DFT results

gas-phase reaction SiH3(OH) → SiH3 + OH | a collision-limit estimate on ωB97M(2)//PBE0-D3(BJ) (remark: not checked against measurements) | common logarithm of an upper bound on the high-pressure-limit rate constant in s⁻¹ at 200 °C: -39.4 | common logarithm of an upper bound on the high-pressure-limit rate constant in s⁻¹ at 300 °C: -29.4 | common logarithm of an upper bound on the high-pressure-limit rate constant in s⁻¹ at 400 °C: -22.5
H_i defect in amorphous In-Ga-Zn oxide, cation ratio In:Ga:Zn = 4:2:3, Δμ = 0 relative to ½H₂, E_F = CBM, sample 2 with 168 atoms | r²SCAN (remark: a learned potential made the glass; not checked against measurements; the trap may ionise in a larger cell) | minimum formation energy across sites in the -1 charge state (O–H configuration with two electrons trapped nearby): 0.56 eV
4H-SiC, arsenic atom occupying a carbon lattice site, site 2b, first coordination shell 4 × Si, average site–Si distance 1.88 Å | HSE06 | r_min(As–Si), charge state q = +1: 2.19 Å | distance of the As atom from the lattice site, charge +1: 0.01 Å | r_min(As–Si), charge state q = 0: 2.20 Å | distance of the As atom from the lattice site, charge 0: 0.02 Å
InGaZnO₄ (amorphous, quench rate = 270 K/ps), O atom (bonded to 2 Ga and 1 Zn; 2.99 Å from the defect) at an O vacancy holding one H (charge -1; as H on metal; the missing O was bonded to 1 In and 3 Zn; nearest metals In at 1.6 Å, In at 1.8 Å, Zn at 2.0 Å, Zn at 3.6 Å and In at 3.9 Å) | LAK on r²SCAN geometries (remark: such values missed their lab check; a learned potential made the glass; metals trap two of the electrons, and in HSE06 such forms are almost never as stable as charge +1; includes a lasting rearrangement of the glass) | ¹⁷O quadrupolar coupling constant C_Q: -2.94 MHz
acid dissociation [PdCl₃(H₂O)]⁻ ⇌ [PdCl₃(OH)]²⁻ + H⁺ in aqueous solution | r²SCAN-D4/SMD//B3LYP-D4 with 12 explicit outer waters (remark: the same calculation in ωB97M-V/SMD missed its lab check; the method's mean absolute error on like measurements is 2.6 log units) | −log K_a at 25 °C: 7.1
elementary step SiH₃CH₂CHCH₂* + * → CH₂CHCH₂* + SiH₃* on Si-terminated CoSi₂(111) | harmonic transition-state theory on RPBE//rev-vdW-DF2 | 300 °C reverse rate constant per site at unit coverages, log10(k/s⁻¹): -4.7 | log₁₀ of the surface reaction probability per collision from the gas phase at 300 °C: -20.4
the gas-phase dissociation GeCl2(NMe2) → GeCl(NMe2) + Cl | PBE0-D3(BJ)//ωB97X-D3(BJ) (remark: not checked against measurements) | bond cleavage energy at 0 K: 2.10 eV
monoclinic HfO₂, vacant oxygen site, charge 0, on the O site with 4 Hf at 2.14 to 2.25 Å, atom: O with 4 Hf at 2.11 to 2.29 Å, 2.5 Å from the defect | r²SCAN ΔSCF (remark: such values missed their lab check) | oxygen 1s core-electron binding energy minus its value at the same site in the defect-free lattice: 0.07 eV | O 1s XPS chemical shift vs. the mean of all oxygen sites in the defect-free crystal: 0.32 eV | initial-state term of ΔE_B(O 1s) (defective minus perfect crystal, same site): 0.18 eV | final-state term of the O 1s CLS (referenced to the equivalent site in the defect-free bulk): -0.11 eV
AlMe2Cl adsorbed on bare Co(0001), coverage 1.19 per nm², intact | r²SCAN+rVV10 (remark: partly dissociated, with a bond stretched by over 18%; at best metastable, as a reacted form is lower in r2SCAN+rVV10) | net Bader charge of the adsorbate: 0.15 e | work function shift upon adsorption: -0.61 eV | magnitude of the net Hirshfeld spin moment on the adsorbate: 0.09 μ_B
TiN(100) (clean surface), reaction [C4H7O]* + Mo(cht)(CO)3 → [C4H7O]Mo(cht)(CO)2* + CO (Mo(cht)(CO)3 = tricarbonyl(cycloheptatriene)molybdenum) at a full inhibitor layer of butanal (bound by butanal → C4H7O* + ½ H2; 5.6 per nm²), less one molecule per cell,, A = 1.78 nm², P = 10 Pa | transition-state theory on rev-vdW-DF2//r²SCAN+rVV10 (remark: not checked against measurements; a spectator ligand has slipped on or left its metal; from a constrained structure, not a true saddle; its electronic state is in doubt; the separated products may be too high; with estimated vibrations) | lg(r_net / s⁻¹) per site, competing pathways excluded, T = 150 °C: -23.1 | lg(r_net / s⁻¹) per site, competing pathways excluded, T = 250 °C: -19.2 | lg(r_net / s⁻¹) per site, competing pathways excluded, T = 350 °C: -16.6
adsorbate-free anatase TiO₂(101), reaction MoO2Cl* → MoO2* + Cl* (further dissociation; following MoO2Cl2 → MoO2Cl* + Cl*; the grafted Mo is bonded to two O of the surface), in-plane supercell area 1.16 nm² | RPBE//r²SCAN+rVV10 (remark: not checked against measurements) | ΔE‡: 1.34 eV | reverse barrier: 1.02 eV
V_O near the interface of m-HfO₂ (001) over amorphous SiO₂, 3.5 Å into the amorphous SiO2 from interface 2, at a site bonded to 2 Si, Fermi level at the VBM of monoclinic HfO2, against O2 molecules | HSE06 (remark: one site in one model; not checked against measurements) | E_form(q = +1): 3.86 eV | E_form(q = 0): 4.95 eV
AlHCl* on Al/Sc-terminated Al₃Sc(111) | rev-vdW-DF2 | shortest adsorbate-to-substrate Al–Sc bond distance: 2.67 Å | nearest-neighbour distance from adsorbate Al to surface Al: 2.69 Å | shortest adsorbate-to-substrate H–Sc bond distance: 2.04 Å | r(Al–Cl) within the adsorbate: 2.11 Å | r(Al–H) within the adsorbate: 1.68 Å
rutile-phase TiO₂ containing 2 La in place of Ti and 1 vacant O site per 8 formula units, lowest-energy config. found, film: (110), biaxial strain: -2%, SG P1, axes: ideal rutile with a ≤ b | PBEsol (remark: the same calculation in r2SCAN+rVV10 missed its lab check; the rutile cell is probably only metastable; the rutile cell is partly reconstructed; for one orientation of the dopants; r2SCAN+rVV10 missed a lab check of how strain shifts anatase's soft mode; undoped rutile TiO2 comes out much too soft) | wavenumber of the soft transverse optical phonon polarised along a: 222 cm^-1 | soft-mode wavenumber along b: 253 cm^-1 | frequency of the c-polarised soft phonon: 113 cm^-1 | fraction of the a-axis ionic permittivity due to the soft mode: 0.09 | relative weight of the soft mode in the phonon part of the permittivity (E ∥ b): 0.09 | c-axis soft-mode contribution normalized to the c-axis ionic dielectric constant: 0.14
monoanion [Cd(C₆H₅O₇)(H₂O)₅]⁻ in water solution, capped trigonal prismatic, singlet, ligand bound by 1 alcohol OH and 1 carboxyl O, protonated at coordinated alcohol O; ligand, in any protonation state: citrate | ωB97M-V/SMD//B3LYP-D4 with no outer waters | IAO-derived charge on the cadmium atom: 1.59 e | intrinsic atomic orbital charge on the citrate ligand: -2.65 e | mean IAO partial charge on the H₂O ligands: 0.01 e | most positive IAO partial charge among the hydrogen atoms: 0.427 e
BH₂OC(CH₃)(CHC(CH₃)(O)) adsorbed on the Ir (111) facet | rev-vdW-DF2 (remark: some starts fell apart, so it may be short-lived) | change in zero-point energy upon adsorption: -0.13 eV | net Bader charge of the adsorbate: -0.35 e | ΔWF on adsorption, 1.03 nm² per adsorbate: -1.30 eV | upper end of the adsorbate's harmonic vibrational spectrum: 3061 cm^-1
Si(100)-(2×1):Cl with one Cl on each dimer atom, etch step (*Ge)SiCl3 + HCl(g) → *GeH + SiCl4(g) (HCl breaking the last Si-Ge back bond; once the site has reacted with 2 Cl2; Ge in place of two of the site's Si neighbours), 1.18 nm² slab cell | r²SCAN+rVV10 (remark: this method missed its lab check on barriers; a higher saddle may lie on the way; a lower path may exist; includes the strain of a crowded layer; other bonds change too) | activation barrier from an intermediate: 2.36 eV | energy of the transition state relative to the isolated reactants: 0.37 eV | activation energy of the reverse reaction, measured from the adsorbed products: 3.43 eV
a-SiCN:H with 39 at.% H (modeled as Si₃₆N₂₂C₂₈H₅₄), reaction Si-N + CH3OH → Si-OCH3 + H-N of one molecule with one Si-N bond, at one 1.77 Å bond picked as typical, with the attacked Si bonded to 1 N and 3 C, and the leaving N to 3 Si at angles of 113° and 119° to the bond, before the molecule comes | r²SCAN+rVV10 (remark: the glass is a bond-switching model) | partial charge of the attacked silicon from Bader analysis: 2.87 e | leaving N Bader charge: -2.33 e
gas-phase reaction CH3CH2CH2CH2CH3 → CH3CH2CH2 + C2H5 | a collision-limit estimate on PBE0-D3(BJ) with Lindemann falloff (remark: not checked against measurements) | upper-limit log10 k (k in s⁻¹) at 300 °C with 100 Pa of N₂ as bath gas: -11.2
attack of OH⁻, accompanied by N(CH₃)₄⁺, that cleaves the Si–Ge bond of SiH₂(GeH₃)-GeH₃ (a molecular model of SiGe) in water, 3 additional explicit water molecules, 1 M preassociated etchant, associative pathway | ωB97M-V/SMD//B3LYP-D4 (remark: this method missed its lab check; a structure keeps a stray imaginary mode; the vibrations don't confirm a saddle; ωB97M-V's barriers for Ge and SiGe are far above those from measured etch rates) | gas-phase electronic energy component of the Gibbs free energy of activation at 25 °C: -60.6 kJ mol⁻¹ | solvation contribution to the Gibbs free energy of activation (implicit solvent, 25 °C): 39.5 kJ mol⁻¹ | zero-point vibrational energy (ZPVE) contribution to the Gibbs energy of activation at 25 °C: 10.9 kJ mol⁻¹ | thermal enthalpy term in the activation free energy at 25 °C: -2.0 kJ mol⁻¹ | −TΔS‡ at 25 °C: 59.2 kJ mol⁻¹
Si2N2O [Cmc21], Sb on Si's site, charge 0, spin 1/2, about C1 symmetry, nucleus: Si with 1 O at 1.64 Å and 3 N at 1.71 to 1.73 Å, 3.09 Å from the atom with the most spin | HSE06 (remark: the isotropic part lacks core polarization) | isotropic hyperfine constant a(²⁹Si): 10.1 MHz | silicon-29 dipolar hyperfine coupling constant (A∥ − A_iso)/2: -0.91 MHz
reaction Ni(iPr-amd)2* → Ni(CH3CH(CH2)NC(CH3)NCH(CH3)CH3)(iPr-amd)* + H* on Al/Ni-terminated NiAl(110) precovered with 2.4 CH3 per nm², 1.64 nm² cell, iPr-amd: N,N'-diisopropylacetamidinate | rev-vdW-DF2 (remark: this method missed its lab check on clean surfaces' barriers) | E_TS − E_IS, with the adsorbed reactant as initial state: 1.13 eV
gas-phase dissociation Cu(OtBu)⁻ → Cu⁻ + OtBu | ωB97M-V//ωB97X-D3(BJ) (remark: not checked against measurements) | dissociation energy D_0: 2.59 eV
amorphous mixed oxide of indium, gallium and zinc in the atomic proportions 2:1:3, H atom (neighbours Zn at 1.59 Å (which has 2 O), In at 2.33 Å (5 O); nearest O at 2.84 and 2.86 Å) at an O vacancy holding two H (charge +2; as one H on metal and a hydroxyl; the missing O was bonded to 1 In and 2 Zn; nearest metals Zn at 1.9 Å, In at 2.2 Å, Zn at 2.4 Å, In at 3.1 Å and Zn at 3.6 Å) | r²SCAN (remark: such values missed their lab check, which had only other elements; a learned potential made the glass) | ²H NMR quadrupolar coupling parameter C_Q: 0.063 MHz | asymmetry parameter of the nuclear quadrupole interaction: 0.10